Calculated properties

- Al1 Cu2 In1 S4(101) slab (I-4), terminated by S over In, S and Al, from the bulk band edges: HSE06 ionization potential (IP) 6.11 eV